Calculated properties

With RPBE-D3//r2SCAN+rVV10, we obtain for tricarbonyl(1,3-cyclohexadiene)ruthenium adsorbed on Si(100)-(2×1), with one OH and one H on each dimer, and every OH on the same side of the row (coverage 0.85 per nm², intact) (remark: not checked against measurements) an adsorption energy (negative if bound) of -0.59 eV.
Calculations on SiMe3(OMe) adsorbed on α-cristobalite SiO2(101) with 4.9 single silanols per nm² (adsorbed without dissociation, 0.61/nm²) with HSE06-D3//r2SCAN+rVV10 (remark: the same calculation in r2SCAN+rVV10 missed its lab check) yield an adsorption energy (negative if bound) of -0.90 eV.
Calculations on HNEt2 adsorbed on bare α-Al2O3(0001) (adsorbed without dissociation, 0.73/nm²) with rev-vdW-DF2//r2SCAN+rVV10 yield an adsorption energy (negative if bound) of -2.10 eV.
With RPBE-D3//r2SCAN+rVV10, we obtain for CH4(ads) on a-HfO2, OH site density 6.7 /nm² (adsorbed without dissociation, 0.84/nm²) (remark: not checked against measurements; one small patch, and a learned potential made the glass) an adsorption energy (negative if bound) of -0.33 eV.